Computed values

formula	symmetry	case	functional	remark	result
NbWSe3Te	P3m1	Bi substitutional on Nb (BiNb), site fraction 1/4	PET-OMat-S (machine-learned potential)	doubtful: it includes the strain energy of another functional's geometry	substitution energy 3.1 eV
ordered In0.5Al0.5N	I-42d	-	LDA	-	energy of formation -0.9 eV per atom
Sc2O3(0001) slab	R-3c	4.8 Å thick	r2SCAN	-	ionization potential 4.1 eV
TeSe	P4/mmm	(110) surface, 8.6 Å film	PBEsol	-	mean distance to the nearest neighbour 2.780 Å; distance between the film's outermost nuclei 5.599 Å; shortest distance between two atoms 2.760 Å
rutile VO2(001) slab	P42/mnm	4.2 Å thick	LDA	doubtful: it includes the strain energy of another functional's geometry	surface energy 2.0 J/m²
ZrTa3C4(010) slab	P21/m	4.8 Å thick	PBE	-	density of states within about 0.2 eV of the Fermi level 0.665 states/eV per atom
Sb4As3Br3	P-1	Te substitutional on Br (TeBr) (next to 6 Sb), site fraction 1/9	PBE+D3(BJ)	-	density of states within about 0.4 eV of the Fermi level 0.251 states/eV per atom
NbWMo2	Cmmm	-	PBEsol	-	transverse speed of sound in a polycrystal 3.102 km/s; elastic Debye temperature 410.9 K
TiSiO4(100) slab	Cmmm	12.6 Å thick	PBE	-	electron affinity 6.2 eV
rocksalt HfN(001) slab	-	4.5 Å thick	PBE	-	mean distance to the nearest neighbour 2.241 Å; distance between the film's outermost nuclei 2.350 Å; shortest distance between two atoms 2.241 Å
GaAlAsSb(11-20) slab	P3m1	4.2 Å thick	PBE	-	mean distance to the nearest neighbour 2.486 Å; distance between the film's outermost nuclei 2.932 Å; shortest distance between two atoms 2.430 Å
K2PtCl4	P4/mmm	S substitutional on Cl (SCl), site fraction 1/16	r2SCAN	-	lattice constant a 7.078 Å; lattice constant c 4.101 Å; mean distance from the doped site to its nearest neighbour 2.208 Å; change in volume per atom 0.616 %
InGa3Al2Sb6	P3m1	neutral missing Ga atom (VGa) (site 2 of 3), pure-element reservoirs, 36-atom supercell	r2SCAN	doubtful	defect formation energy 2.5 eV
alpha-TeI	P-1	sheet, 2-layer	MACE-MPA-0+D3(BJ) (machine-learned potential)	-	cleavage energy 0.3 J/m²
Mo3VS7Se	Cm	-	GFN1-xTB (tight binding)	doubtful: it relaxed to a cell whose proportions differ from the given one's by over 8%	density of states within about 0.4 eV of the Fermi level 0.434 states/eV per atom
Al5GaN4P2	P31m	-	PBEsol	-	lattice constant a 5.837 Å; lattice constant c 5.463 Å
2H-WSe2	P63/mmc	neutral W antisite on the Se site (WSe), biaxially strained by +0.5% in the (0001) plane, supercell of 24 atoms, tungsten-rich	PET-OMat-S (machine-learned potential)	doubtful: it includes the strain energy of another functional's geometry	defect formation energy 4.4 eV
LuYOsAg(110) slab	F-43m	7.2 Å thick	PBEsol	-	mean distance to the nearest neighbour 2.876 Å; distance between the film's outermost nuclei 4.981 Å; shortest distance between two atoms 2.755 Å
TiTa2Co9	P4/mmm	Ni substituting for Co (site 4 of 4), 11.1% Ni	r2SCAN	-	density of states within about 0.4 eV of the Fermi level 0.863 states/eV per atom
YNi2B2C(100) slab	I4/mmm	5.3 Å thick	PBE	-	density of states within about 0.2 eV of the Fermi level 0.536 states/eV per atom
SnCuO2	P4mm	sheet, 4-layer	PBE+D3	-	density of states within about 0.2 eV of the Fermi level 0.282 states/eV per atom
WReS4	-	sheet	PBE	-	work function 4.3 eV
ordered GaAs0.4Sb0.6(100) slab	Imm2	6.3 Å thick	r2SCAN	-	surface energy 0.6 J/m²
TaMoSe4	P-6m2	-	revTPSS	-	density of states within about 0.4 eV of the Fermi level 0.363 states/eV per atom
InAlPSb	R3m	Si substitutional on P (SiP), site fraction 1/7	LDA	-	calculated widest gap near the Fermi level 0.408 eV; calculated gap between filled and empty levels 0.000 eV
PbGeAs2	Cm	sheet, 1L	PBE+D3(BJ)	-	cleavage energy 0.6 J/m²
Co2HfSi2	I4/mmm	-	SevenNet-0 (machine-learned potential)	-	volume 13 Å³ per atom
ordered Hf0.5Ti0.5Ge	Amm2	-	LDA	-	density of states within about 0.2 eV of the Fermi level 0.462 states/eV per atom; mean Fermi velocity 3.832 10⁵ m/s
Cu2Al3	R-3m	-	SevenNet-0 (machine-learned potential)	-	volume 14 Å³ per atom
PbSnSb2(11-20) slab	P-6m2	5.1 Å thick	LDA	-	work function 4.6 eV
Ge2SbAlTe5	P3m1	neutral Li in an interstitial position (Li(i)), pure-element reservoirs, 36-atom supercell	LDA	doubtful: it includes the strain energy of another functional's geometry	defect formation energy -1.4 eV
LiFeP	P4/nmm	-	WC	-	density of states within about 0.2 eV of the Fermi level 0.507 states/eV per atom